Computed values

According to HSE06, tetragonal MgBe<sub>6</sub>C<sub>2</sub>N<sub>2</sub> (space group P-4m2, No. 115) has a calculated band gap E<sub>g</sub> of 2.90 eV.

At the r²SCAN+rVV10 level, monoclinic barium gallium carbide (BaGa<sub>4</sub>C<sub>5</sub>) (space group P2<sub>1</sub>/m, No. 11) shows a ρ of 4.96 g/cm³, an E<sub>compound</sub> − E<sub>competing</sub> phases of 66 meV atom⁻¹, a cohesion energy of 5.49 eV atom⁻¹ and a DOS at the Fermi level of 0.16 per eV per atom.

According to r²SCAN, trigonal calcium magnesium manganese nitride (CaMgMnN<sub>2</sub>) (space group P-3m1, No. 164) has a ρ of 3.80 g/cm³, an E<sub>compound</sub> − E<sub>competing</sub> phases of 44 meV atom⁻¹ and a cohesion energy of 4.17 eV atom⁻¹.

Experimentally, IrO2 (P42/mnm) has a density of 11.7 g/cm³. Experimentally, IrO2 (tetragonal, P42/mnm) has a cohesive energy of 4.6736 eV per atom (0 K). According to r²SCAN, trigonal iridium oxide (space group P-3m1, No. 164) has a ρ of 10.25 g/cm³, a cohesion energy of 4.91 eV atom⁻¹ and a DOS at the Fermi level of 0.724 per eV per atom.

At the r²SCAN+rVV10 level, orthorhombic LiTl<sub>2</sub>CuSiTe<sub>4</sub> (space group Ima2, No. 46) shows a ρ of 6.44 g/cm³, an E<sub>compound</sub> − E<sub>competing</sub> phases of 32 meV atom⁻¹ and a cohesion energy of 3.15 eV atom⁻¹.

At the r²SCAN+U+rVV10 level, tetragonal YBiCoO6 (space group #129) shows a ρ of 7.31 g/cm³, an E<sub>compound</sub> − E<sub>competing</sub> phases of 334 meV atom⁻¹ and a DOS at the Fermi level of 0.17 per eV per atom.

At the r²SCAN level, Rh5AuC4 (space group P3) shows a ρ of 9.93 g/cm³, an E<sub>compound</sub> − E<sub>competing</sub> phases of 79 meV atom⁻¹ and a DOS at the Fermi level of 0.75 per eV per atom.

At the r²SCAN+rVV10 level, monoclinic LaAsSe (space group C2/m, No. 12) shows a volume of 25.7 A^3/atom.

At the PBEsol+U+V (U and V by linear response) level, orthorhombic potassium osmium niobium oxide (K<sub>3</sub>OsNb<sub>2</sub>O<sub>9</sub>) (space group Cmcm, No. 63) (element: Os) shows a largest magnetic moment on any atom calculated with PBEsol+U+V of 1.25 Bohr magnetons.

According to r²SCAN+rVV10, Mg3O2Se (space group P63/mcm) has a calculated direct band gap of 2.98 eV.

According to r²SCAN+U, WMoO3 (space group R-3) has a maximum local moment m<sub>max</sub> of 1.67 Bohr magnetons, a saturation magnetization of 0.00 T and a ferromagnetic stabilization energy relative to the lowest competing magnetic order of -272 meV per magnetic atom.

At the r²SCAN+rVV10 level, tetragonal ordered ZnTe<sub>0.5</sub>S<sub>0.5</sub> (space group P-4m2, No. 115) shows a volume of 23.4 A^3/atom.

According to r²SCAN, tetragonal barium copper oxide (BaCu<sub>2</sub>O<sub>3</sub>) (space group I4<sub>1</sub>/amd, No. 141) (remark: not an altermagnet) has a maximum spin polarization of the current over all directions of 0.00 %, a maximum altermagnetic spin splitting of 0.00 eV and an average altermagnetic spin splitting of 0.000 eV.

At the HSE06 level, monoclinic cerium manganese chloride (CeMnCl<sub>6</sub>) (space group P2/c, No. 13) shows a calculated direct band gap of 2.07 eV, a ρ of 3.05 g/cm³ and an E<sub>compound</sub> − E<sub>competing</sub> phases of 114 meV atom⁻¹.

At the r²SCAN level, the orthorhombic Lu-Ni-Al compound Lu<sub>2</sub>Ni<sub>9</sub>Al(0 1 0) surface (space group Cmmm, No. 65) shows a γ<sub>surf</sub> of 2.09 J/m².

At the r²SCAN level, orthorhombic ordered WGe<sub>0.5</sub>Si<sub>1.5</sub> (space group Pmma, No. 51) shows a volume of 13.8 A^3/atom.